Simulation summary

HSE06 with spin–orbit coupling gives electrons in the conduction band of BaCu2SiTe4 [I222] a Seebeck coefficient S at T = 900 K and doping concentration 1e+18 cm⁻³ of -281 μV/K, a Seebeck coefficient S at T = 900 K and doping concentration 1e+19 cm⁻³ of -289 μV/K and a Seebeck coefficient S at T = 900 K and doping concentration 1e+20 cm⁻³ of -121 μV/K.

r2SCAN+rVV10 and r2SCAN gives Tl3VSe4 [I-43m] (remark: signs depend on the cell's orientation) an e14 coefficient of -0.55 C/m².

r2SCAN+rVV10 predicts that CuMgInTe3 [Cm] has an energy above the hull (EAH) of 27 meV atom⁻¹, an E_coh of 3.22 eV per atom, a theoretical density of 5.22 g/cc and a SOC-corrected formation energy of -0.531 eV per atom.

DFT-r2SCAN gives the S 2p core level of GeS2 [I-42d] (reference: 2H-TaS2, in space group 194) a BE relative to the VBM of 160.88 eV, a core-level shift of 0.07 eV, an initial-state CLS of -0.64 eV and a relaxation contribution to the binding energy shift of 0.70 eV.

r2SCAN+U gives β-NiC2O4 (temperature: 300 K) a frequency below which phonons contribute 50% of κ_L of 88 cm-1 and a frequency below which phonons contribute 90% of κ_L of 211 cm-1.

r2SCAN with spin–orbit coupling predicts that electrons in the conduction band of ordered Ba0.5Sr0.5F2 [I41/amd] has a Seebeck coefficient S at T = 300 K and doping concentration 1e+18 cm⁻³ of -409 μV/K, a Seebeck coefficient S at T = 300 K and doping concentration 1e+19 cm⁻³ of -218 μV/K and a Seebeck coefficient S at T = 300 K and doping concentration 1e+20 cm⁻³ of -71 μV/K.

HSE06 with spin–orbit coupling predicts that hole carriers in AgH3C5O3S [P-1] has a Seebeck coefficient S at T = 600 K and doping concentration 1e+18 cm⁻³ of 758 μV/K, a Seebeck coefficient S at T = 600 K and doping concentration 1e+19 cm⁻³ of 559 μV/K, a Seebeck coefficient S at T = 600 K and doping concentration 1e+20 cm⁻³ of 360 μV/K and a Seebeck coefficient S at T = 600 K and doping concentration 1e+21 cm⁻³ of 157 μV/K.

HSE06 with spin–orbit coupling gives hole carriers in α-quartz GeO2 [P3121] (remark: The holes are so heavy that they may hop rather than move in bands, which the calculation assumes) a Seebeck coefficient S at T = 600 K and doping concentration 1e+18 cm⁻³ of 881 μV/K, a Seebeck coefficient S at T = 600 K and doping concentration 1e+19 cm⁻³ of 683 μV/K, a Seebeck coefficient S at T = 600 K and doping concentration 1e+20 cm⁻³ of 485 μV/K and a Seebeck coefficient S at T = 600 K and doping concentration 1e+21 cm⁻³ of 286 μV/K.

r2SCAN+U gives Sr4Fe4O11 [Cmmm] (at 600 K) a frequency below which phonons contribute 50% of κ_L of 76 cm-1 and a frequency below which phonons contribute 90% of κ_L of 388 cm-1.

DFT-r2SCAN gives trigonal Li2ZrF6 a maximum polar-mode LO frequency ω_LO of 634 cm-1.

HSE06 with spin–orbit coupling predicts that holes in Sr2VN3 [Cmce] has a Seebeck coefficient S at T = 900 K and doping concentration 1e+18 cm⁻³ of 716 μV/K, a Seebeck coefficient S at T = 900 K and doping concentration 1e+19 cm⁻³ of 518 μV/K, a Seebeck coefficient S at T = 900 K and doping concentration 1e+20 cm⁻³ of 321 μV/K and a Seebeck coefficient S at T = 900 K and doping concentration 1e+21 cm⁻³ of 135 μV/K.

DFT-r2SCAN gives LiSr3IrO6 [C2/c] a shortest Ir–O bond length of 1.93 Å, a shortest Li–O bond length of 2.17 Å and a shortest Sr–O bond length of 2.45 Å.